First-principles data

| Compound | Space group | System | Functional | Result |
|---|---|---|---|---|
| CoSnSi | F-43m | on the lattice of CoAlSi | LDA | density of states within about 0.2 eV of the Fermi level 0.332 states/eV per atom; mean Fermi velocity 8.032 10⁵ m/s; largest spin moment on one atom 0.000 μB |
| TiNi5 | Cmmm | - | BLYP | density of states within about 0.2 eV of the Fermi level 1.108 states/eV per atom |
| tetragonal Ti₃MoRu₂ | P4/mmm | at the lattice parameters of Zr₃MoRu₂ | LAK | density of states within about 0.2 eV of the Fermi level 0.792 states/eV per atom |
| Zr3S3Se2Te | P3m1 | -2.4% biaxial strain in the (0001) plane | HSE06+D3(BJ) | density of states within about 0.2 eV of the Fermi level 0.151 states/eV per atom; energy relative to the unstrained cell 10.48 meV/atom; mean in-plane stress, positive in tension -3.327 GPa |